Au substituting for Mg in SrMg2H6 (P4/mmm) (1 in 8) was studied in DFT-HSE06, where its theoretical gap between filled and empty levels equals 0.538 eV, its net spin moment of the cell equals 1 μB and its largest spin moment on one atom equals 0.273 μB.

Neutral V(Te) (next to 3 Hf) in a sheet of Hf₂Te₆Ti (simulation box of 27 atoms) was studied in HSEsol, where its work function equals 4.6 eV.

Sn(Si) (site 2 of 3) in Ir₃RuSi₄Y₂ (No. 115) (1-in-16 replacement) was studied in DFT (LDA) (remark: doubtful: it includes the strain energy of another functional's geometry), where its substitution energy equals 1.8 eV.

Within EAM (force field), Co₂Ni₃Pt₂ (11-20) (No. 166) (6.5 Å thick layer) is found to have a surface energy of 2.4 J/m2.

HfNb₂P (010) (No. 63) (4.9 Å thick layer) was studied in DFT-HSE06, where its work function equals 3.7 eV.

CoCuIn₃ (No. 156) was studied in DFT-PBEsol, where its density of states within about 0.2 eV of the Fermi level equals 0.387 states/eV per atom, its shear modulus (Hill average) equals 48.76 GPa, its Young's modulus (Hill average) equals 126.2 GPa, its elastic constant C11 equals 157.9 GPa, its elastic constant C12 equals 80.53 GPa and its elastic constant C13 equals 59.42 GPa.

Within optB88-vdW, Cu(Fe) (next to 6 Fe, 4 Ti and 4 Zr) in Fe₃Ti₂Zr (No. 123) (1-in-12 replacement) is found to have a density of states within about 0.4 eV of the Fermi level of 0.588 states/eV per atom.

Within DFT (LDA), a (11-20)-oriented slab of Cu₂MgSe₂ (ca. 8 Å thick, in the ordered crystal's own setting, outermost Se sites occupied by S) is found to have an ionization energy of 5.0 eV.

HgS₃Zn₂ (No. 160) was studied in r2SCAN+SOC (remark: doubtful: it includes the strain energy of another functional's geometry), where its formation energy equals -0.7 eV/atom.

Within vdW-DF-cx, Au(Cu) in chalcostibite copper antimony disulphide (No. 62) (1-in-8 replacement) is found to have a theoretical widest gap near the Fermi level of 0.733 eV and a theoretical gap between filled and empty levels of 0.733 eV. As measured, undoped CuSbS2 (Pnma) has a band gap of 1.5 eV.

Within HSE03, S₂Se₂SnV (No. 164) is found to have a largest spin moment on one atom of 1.356 μB.

Pd substituting for Co in CoSn2 (I4/mcm) (1 in 8) was studied in r2SCAN+rVV10, where its substitution energy equals -1.0 eV.